DFT results

compound & space group & case & theory & remark & result \\
\hline
monoclinic SrSi7N10 & Pc, #7 & Si_N, 2a position (0.2, 0.16, 0.33), optimal growth conditions for forming this defect & r²SCAN with HSE06 band edges & further charges may be stable & ΔEf(q = +2) with the Fermi energy at the VBM -0.21 eV \\
Nb2MoO8 & P1 & W on Nb's site, site 1a at 0 0 0, in the growth that favours it most & r²SCAN with HSE06 band edges & further charges may be stable & ΔEf(q = +1) with the Fermi energy at the VBM -2.26 eV \\
Rb2ThF6 & P-62m & interstitial F, in the growth that favours it most & r²SCAN with HSE06 band edges & - & ΔEf(q = +1) with the Fermi energy at the VBM 0.44 eV \\
double perovskite calcium magnesium tungstate & - & V_W, at the chemical potential limit most favorable to the defect & r²SCAN with HSE06 band edges & - & ΔEf(q = +4) with the Fermi energy at the VBM 1.55 eV; ΔEf(q = +3) with the Fermi energy at the VBM 2.35 eV; ΔEf(q = +2) with the Fermi energy at the VBM 3.61 eV; ΔEf(q = +1) with the Fermi energy at the VBM 6.01 eV; ΔEf(q = 0) with the Fermi energy at the VBM 8.10 eV; ΔEf(q = -1) with the Fermi energy at the VBM 10.57 eV \\
orthorhombic CaGaO(BO3) & Ccc2, #37 & N_O, 8d site (0.2, 0.36, 0.32), growth conditions most favorable to the defect & r²SCAN with HSE06 band edges & - & ΔEf(q = +2) with the Fermi energy at the VBM -0.24 eV \\
Bi2S6O21 & P-1 & Sn on Bi's site, site 2i at 0.33 0.41 0.72, in the growth that favours it most & r²SCAN with HSE06 band edges & - & ΔEf(q = +1) with the Fermi energy at the VBM -1.36 eV \\
monoclinic diantimony triselenide (Sb2Se3) & C2/m, #12 & Gd_Sb, 4i, frac. coords. 0.3 0 0.86, growth conditions minimizing the defect's E_form & r²SCAN+rVV10 with HSE06 band edges & - & ΔEf(q = 0) with the Fermi energy at the VBM 0.04 eV \\
hexagonal Sn5W8O22 & P63/m, #176 & S_O, 2a position (0, 0, 0.25), optimal growth conditions for forming this defect & r²SCAN with HSE06 band edges & - & ΔEf(q = +1) with the Fermi energy at the VBM 0.93 eV \\
tetragonal praseodymium oxide bromide (PrOBr) & P4/nmm, #129 & S_Br, at the chemical potential limit most favorable to the defect & r²SCAN+rVV10 with HSE06 band edges & - & ΔEf(q = +2) with the Fermi energy at the VBM -1.00 eV; ΔEf(q = +1) with the Fermi energy at the VBM -0.15 eV \\
tetragonal Mg2HgZnS4 & I-42m, #121 & Mn_Mg, at the chemical potential limit most favorable to the defect & r²SCAN with HSE06 band edges & - & ΔEf(q = +3) with the Fermi energy at the VBM -0.30 eV; ΔEf(q = +2) with the Fermi energy at the VBM -0.59 eV; ΔEf(q = +1) with the Fermi energy at the VBM -0.50 eV; ΔEf(q = 0) with the Fermi energy at the VBM 0.02 eV \\
tetragonal Nb9O21(PO4) & I-4, #82 & Cl_O, 8g site at (0.18, 0.78, 0.02), under growth conditions most favorable to the defect & r²SCAN with HSE06 band edges & further charges may be stable; By its imaginary polar vibration the perfect crystal would distort at 0 K, and these numbers are for the undistorted form & ΔEf(q = +1) with the Fermi energy at the VBM -2.26 eV \\
cubic Ba4O3 & P-43m, #215 & F_O, at the chemical potential limit most favorable to the defect & r²SCAN+rVV10 with HSE06 band edges & - & ΔEf(q = +1) with the Fermi energy at the VBM -0.01 eV; ΔEf(q = 0) with the Fermi energy at the VBM 0.28 eV; ΔEf(q = -2) with the Fermi energy at the VBM 1.29 eV \\
rhombohedral Al3O3N & R-3m, #166 & Gd_Al, Wyckoff position 6c at (0, 0, 0.37), growth conditions giving the defect its lowest formation energy & r²SCAN with HSE06 band edges & - & ΔEf(q = +1) with the Fermi energy at the VBM 1.35 eV; ΔEf(q = 0) with the Fermi energy at the VBM 2.42 eV; ΔEf(q = -1) with the Fermi energy at the VBM 8.86 eV \\
orthorhombic magnesium selenite (MgSeO3) & Pnma, #62 & Cu_Mg, at the chemical potential limit most favorable to the defect & r²SCAN with HSE06 band edges & - & ΔEf(q = +1) with the Fermi energy at the VBM -0.14 eV; ΔEf(q = 0) with the Fermi energy at the VBM 0.48 eV \\
monoclinic Sr2Bi2O5 & P21/m, #11 & Sr_i, at the chemical potential limit most favorable to the defect & r²SCAN with HSE06 band edges & further charges may be stable & ΔEf(q = +2) with the Fermi energy at the VBM -1.03 eV \\
Ag2BeSiS4 & I-4 & Mn on Be's site, in the growth that favours it most & r²SCAN with HSE06 band edges & further charges may be stable & ΔEf(q = 0) with the Fermi energy at the VBM 0.12 eV \\
tetragonal CuBS2 & I-42d, #122 & Mg_Cu, at the chemical potential limit most favorable to the defect & r²SCAN with HSE06 band edges & - & ΔEf(q = -1) with the Fermi energy at the VBM 5.45 eV \\
orthorhombic La3AlO6 & Cmc21, #36 & N_O, 4a position (0, 0.45, 0.69), optimal growth conditions for forming this defect & r²SCAN with HSE06 band edges & further charges may be stable & ΔEf(q = +1) with the Fermi energy at the VBM 0.38 eV \\
rhombohedral MgAl2TiO6 & R3, #146 & F_O, 9b lattice site, (x, y, z) = (0.06, 0.7, 0.28), growth limit where this defect forms most easily & r²SCAN with HSE06 band edges & further charges may be stable & ΔEf(q = 0) with the Fermi energy at the VBM 0.75 eV \\
monoclinic Hf3O3N2 & Cm, #8 & C_N, 2a position (0.56, 0, 0.36), optimal growth conditions for forming this defect & r²SCAN with HSE06 band edges & further charges may be stable & ΔEf(q = +2) with the Fermi energy at the VBM 0.36 eV \\
rutile TiO2 & P42/mnm & S on O's site, in the growth that favours it most & r²SCAN with HSE06 band edges & further charges may be stable & ΔEf(q = +4) with the Fermi energy at the VBM -6.55 eV; ΔEf(q = +2) with the Fermi energy at the VBM -1.29 eV; ΔEf(q = +1) with the Fermi energy at the VBM 0.69 eV; ΔEf(q = 0) with the Fermi energy at the VBM 2.20 eV \\
monoclinic Al4SiO8 & C2/m, #12 & Al_Si, at the chemical potential limit most favorable to the defect & r²SCAN with HSE06 band edges & further charges may be stable & ΔEf(q = +1) with the Fermi energy at the VBM 1.63 eV; ΔEf(q = 0) with the Fermi energy at the VBM 0.64 eV \\
hexagonal La3CoWO6S3 & P63/m, #176 & Nb_W, at the chemical potential limit most favorable to the defect & r²SCAN with HSE06 band edges & further charges may be stable & ΔEf(q = -1) with the Fermi energy at the VBM 0.82 eV \\
α-quartz GeO2 & P3121 & Al on Ge's site, in the growth that favours it most & r²SCAN with HSE06 band edges & - & ΔEf(q = -1) with the Fermi energy at the VBM 4.42 eV \\
tetragonal SrTiN2 & P4/nmm, #129 & Ti_Sr, at the chemical potential limit most favorable to the defect & r²SCAN with HSE06 band edges & further charges may be stable & ΔEf(q = +2) with the Fermi energy at the VBM -0.48 eV \\
Ba3ZnON2 & P4/mmm & S on N's site, in the growth that favours it most & r²SCAN with HSE06 band edges & further charges may be stable & ΔEf(q = +1) with the Fermi energy at the VBM 0.61 eV; ΔEf(q = 0) with the Fermi energy at the VBM 1.90 eV \\
Ba5Ta4O15 & P-3m1 & V on Ta's site, site 2c at 0 0 0.31, in the growth that favours it most & r²SCAN with HSE06 band edges & - & ΔEf(q = 0) with the Fermi energy at the VBM 0.53 eV \\
monoclinic dibarium titanate & - & Sm_Ba, 4e site, x = 0.03, y = -0.0, z = 0.3, in the growth limit that most favours the defect & r²SCAN with HSE06 band edges & - & ΔEf(q = 0) with the Fermi energy at the VBM 1.08 eV \\
yavapaiite-type BaGe(PO4)2 & C2/m, #12 & Al_Ge, at the chemical potential limit most favorable to the defect & r²SCAN with HSE06 band edges & further charges may be stable & ΔEf(q = 0) with the Fermi energy at the VBM 0.94 eV \\
cubic Sc3Ga5O12 & Ia-3d, #230 & V_O, at the chemical potential limit most favorable to the defect & r²SCAN with HSE06 band edges & further charges may be stable & ΔEf(q = +2) with the Fermi energy at the VBM -5.42 eV \\
La6WO12 & R-3 & Nb on W's site, in the growth that favours it most & r²SCAN with HSE06 band edges & - & ΔEf(q = -1) with the Fermi energy at the VBM 2.06 eV \\
high-temperature clinoenstatite (magnesium metasilicate) & - & Si_Mg, 4e site, x = 0, y = 0.1, z = 0.25, in the growth limit that most favours the defect & r²SCAN with HSE06 band edges & further charges may be stable & ΔEf(q = +1) with the Fermi energy at the VBM -0.58 eV \\